Calculated properties

Crystal & Symmetry & Method & Result \\
\hline
pyrochlore Nb$_2$Ca$_2$O$_7$ & - & r2SCAN & quadrupole coupling size (Nb) 21.1 MHz; highest NQR line (Nb) 3.51 MHz \\
C$_{32}$H$_{28}$Cl$_4$CuN$_6$O$_2$ & P$\bar{1}$ & r²SCAN+rVV10 & quadrupole coupling size (O) 10.7 MHz; highest NQR line (O) 2.94 MHz \\
apatite-type Ba$_5$As$_3$O$_{12}$Cl & - & r2SCAN & quadrupole coupling size (Cl) 4.98 MHz; highest NQR line (Cl) 2.49 MHz \\
KGaC$_2$O$_6$ & R$\bar{3}$ & r2SCAN & quadrupole coupling size (O) 8.13 MHz; highest NQR line (O) 2.16 MHz \\
Ba$_5$Sb$_2$AsO & Cmc2$_1$ & r²SCAN+rVV10 & quadrupole coupling size (O) 1.51 MHz; highest NQR line (O) 0.442 MHz \\
ZnPt$_2$Hf & Pmmn & r2SCAN & quadrupole coupling size (Zn) 4.21 MHz; highest NQR line (Zn) 1.16 MHz \\
CoZr$_2$Ge & Pmn2$_1$ & r2SCAN & quadrupole coupling size (Ge) 16.5 MHz; highest NQR line (Ge) 2.58 MHz \\
Nb2Zn3Al & R-3m & r2SCAN & quadrupole coupling size (Zn) 8.58 MHz; highest NQR line (Zn) 2.57 MHz; field gradient Vzz (Al) 1.27 ×10²¹ V/m²; field gradient's asymmetry (Al) 0.00; quadrupole coupling size (Al) 4.51 MHz; highest NQR line (Al) 1.35 MHz \\